A neutral scandium antisite on the platinum site (Sc(Pt)) (site 3 of 3) in tetragonal Sc₂Pt₄AlSi₃ (P4̄m2) (periodic cell with 40 atoms) was studied in DFT-r2SCAN, where its D(E) averaged from about 0.4 eV below to about 0.4 eV above E_F equals 0.468 states/eV per atom. Within DFT-HSE06, Hf6MoAl (I4/mmm) is found to have a calculated band gap of 0.00 eV. Within DFT-r2SCAN, a (101)-oriented surface of tetragonal Cr₈Rh (I4/mmm) (t_film = 5.4 Å) is found to have a work function φ of 4.16 eV. Within PET-OMat-S (machine-learned potential), a neutral tellurium vacancy (Vac(Te)) (next to 1 Mo and 2 V) in orthorhombic Mo₃VS₄Te₄ (Imm2) (24-atom cell, μ_i = μ_i(pure element)) (remark: doubtful: it includes the strain energy of another functional's geometry) is found to have an energy of formation of 1.94 eV.